{"compound": "0.5 ML O(3-fold hollow)/W(110)-(2×1)", "system": "C atom (in C2H5S; bonded to 2 H, C and S) of reacted EtSH (split into C2H5S (on W) and H (on W)), coverage 0.88 per nm²", "method": "r2SCAN+rVV10", "remark": "other products may be lower", "bonded C–H distance [Å]": 1.09, "interatomic distance between bonded C atoms [Å]": 1.51, "bonded C–S distance [Å]": 1.86, "perpendicular height above the outermost heavy atom of the adsorbate-free substrate [Å]": 2.4}
{"compound": "β-Ga2O3 (010) surface without adsorbates", "system": "C atom (in C4H10Ga; bonded to 3 H and C; 3.0 Å above the adsorbate-free surface's top heavy atom) of reacted GaEt3 (split into C4H10Ga (on O) and C2H5 (on Ga)), coverage 0.73 per nm²", "method": "r2SCAN+rVV10", "remark": "the surface is metastable, as it has a lower form; other products may be lower", "bonded C–H distance [Å]": 1.09, "interatomic distance between bonded C atoms [Å]": 1.53}
{"compound": "dimerized Si(100) (2×1) fully covered by OH/H pairs, one per dimer, with the OH groups in line along one side of the row", "system": "C atom (in a molecule with no bond to the surface; bonded to H and 2 C; one of 5 alike) of intact adsorbed benzaldehyde, coverage 0.85 per nm²", "method": "r2SCAN+rVV10", "remark": "the surface is metastable, as it has a lower form; at best metastable, as a reacted form is lower", "bonded C–H distance [Å]": 1.08, "minimum C–C bond length [Å]": 1.39, "longest C–C bond [Å]": 1.40, "perpendicular height above the outermost heavy atom of the adsorbate-free substrate [Å]": 2.5}
{"compound": "siloxane-bridged α-quartz SiO2(0001), bare", "system": "C atom (in C3H8N; bonded to 3 H and C) of the adsorbed product of the step Hf(NEtMe)4 → Hf(NEtMe)3* + NEtMe*, coverage 0.70 per nm²", "method": "r2SCAN+rVV10", "remark": "the product may have lower forms", "bonded C–H distance [Å]": 1.09, "interatomic distance between bonded C atoms [Å]": 1.52, "perpendicular height above the outermost heavy atom of the adsorbate-free substrate [Å]": 2.7}
{"compound": "(2×2)-O_fcc/Ir(111) at θ_O = 0.25", "system": "C atom (bonded to 3 H and N) of intact adsorbed MeNH2, coverage 0.98 per nm²", "method": "r2SCAN+rVV10", "bonded C–H distance [Å]": 1.09, "bonded C–N distance [Å]": 1.48, "perpendicular height above the outermost heavy atom of the adsorbate-free substrate [Å]": 1.9}
{"compound": "Ti(0001) (clean surface)", "system": "C atom (in C3H7O; bonded to 3 H and C; one of 2 alike) of reacted iPrOH (split into C3H7O (on Ti) and H (on Ti)), coverage 0.84 per nm²", "method": "r2SCAN+rVV10", "remark": "other products may be lower", "bonded C–H distance [Å]": 1.09, "interatomic distance between bonded C atoms [Å]": 1.51, "perpendicular height above the outermost heavy atom of the adsorbate-free substrate [Å]": 3.4}
{"compound": "(2×2)-O_fcc/Pt(111) at θ_O = 0.25", "system": "C atom (in C5H5Ru; bonded to H, 2 C and Ru; one of 5 alike) of the adsorbed product of the step RuCp2 → Ru(C5H5)* + C5H5*, coverage 0.94 per nm²", "method": "r2SCAN+rVV10", "remark": "the program warned about the relaxation's electronic state; the product may have lower forms", "bonded C–H distance [Å]": 1.08, "interatomic distance between bonded C atoms [Å]": 1.43, "bonded C–Ru distance [Å]": 2.14, "perpendicular height above the outermost heavy atom of the adsorbate-free substrate [Å]": 3.2}